When Ta2CAs2 (R-3m) is calculated with vdW-DF3-opt2, the magnetic moment per atom is 0.00 μ_B/atom. We ran r2SCAN, with independent particles on LaOTe (P4/nmm) (gap: HSE06) and found that its absorber thickness for OD = 3 at λ = 193 nm is 68 nm, its real part of the film's complex refractive index at 193 nm is 1.81 and its film k at 193 nm is 1.57. When a (100)-oriented surface of SiC (Pnma) is calculated with r2SCAN meta-GGA, the VBM depth below vacuum is 4.95 eV. In the lab, SiC (cubic, F-43m) shows an ionisation energy of 7 eV (photoemission threshold). When Ti6Ru3Os3AsP5 (P31m) is calculated with r2SCAN meta-GGA, the heat of formation is -0.94 eV/atom. When Ba₂Zn₅O₇ (Pmn2₁) is calculated with r2SCAN, of the electrons alone, at long wavelengths, the Δn is 0.027 and the n is 2.051. When BeAlAsTe (P6₃mc) (bands: hse06, direction: fastest, kelvin: 300, field: 100, length: 50) is calculated with ensemble Monte Carlo (on r2SCAN's valleys corrected by HSE06), the Monte Carlo electron mobility along the field is 260 cm²/(V s). We ran HSE06 hybrid DFT on (SF₃)(BF₄) (P6₃mc) and found that its calculated bandgap is 7.93 eV. We ran r2SCAN+rVV10 on Ga₃Al₆Sb₅As₄ (C2) and found that its volume per atom is 25.9 Å^3/atom. When a (211)-oriented surface of cubic ZrPt₃ is calculated with r2SCAN+rVV10, the work function is 4.82 eV. When LaCo4Sn3Sb9 (R3) is calculated with r2SCAN+rVV10, the heat of formation is -0.28 eV/atom. When a (010)-oriented surface of SrLaNb₂O₃N₃ (Pmc2₁) is calculated with r2SCAN meta-GGA, the surface energy is 1.37 J/m^2. When a (201̄)-oriented surface of ordered Sn₀.₅Ge₀.₅Te (Cm) is calculated with r2SCAN meta-GGA, the surface energy is 0.21 J/m^2.